DFT results

Task: estimate the LDA result for MnS2Te [R-3m] (+1% biaxial strain in the (0001) plane).
Answer: density of states within about 0.2 eV of the Fermi level 0.685 states/eV per atom, mean Fermi velocity 3.702 10⁵ m/s, spin polarisation near the Fermi level -53.15 %, largest spin moment on one atom 1.884 μB, magnetocrystalline anisotropy per volume (positive for an easy axis) -1.531 MJ/m³ and orbital moment of the most magnetic element 0.019 μB

Q: What does SCAN give for U2Nb [P6/mmm]?
A: The density of states within about 0.2 eV of the Fermi level is 1.538 states/eV per atom and the mean Fermi velocity is 2.247 10⁵ m/s.

Q: What does r2SCAN give for CuFe2Ni3 [P4/mmm] (+1.5% biaxial strain in the (110) plane, other dimensions held)?
A: The density of states within about 0.2 eV of the Fermi level is 0.639 states/eV per atom, the spin polarisation near the Fermi level is -57.89 % and the largest spin moment on one atom is 2.913 μB.

Task: estimate the r2SCAN result for CuOs4V5 [P4/mmm].
Answer: density of states within about 0.2 eV of the Fermi level 1.205 states/eV per atom, shear modulus (Hill average) 104.3 GPa, Young's modulus (Hill average) 278.0 GPa, elastic constant C11 397.8 GPa, elastic constant C12 219.2 GPa and elastic constant C13 237.4 GPa

Task: estimate the PBEsol result for Rh3Sn4 [R-3m].
Answer: density of states within about 0.2 eV of the Fermi level 0.784 states/eV per atom

Q: What does r2SCAN-L give for CuPtAgAl [F-43m]?
A: The density of states within about 0.2 eV of the Fermi level is 0.327 states/eV per atom and the mean Fermi velocity is 10.57 10⁵ m/s.

Q: What does TM give for NTi6Y2 [P-3m1] (on the lattice of Ti6In2N) (remark: doubtful: the average over energy may be far from the value at the Fermi level itself, and can even change the other way)?
A: The density of states within about 0.2 eV of the Fermi level is 1.036 states/eV per atom.

Task: estimate the r2SCAN result for NiSi4TiW2 [Pm] (+1.2% uniaxial strain along [010]).
Answer: density of states within about 0.2 eV of the Fermi level 0.611 states/eV per atom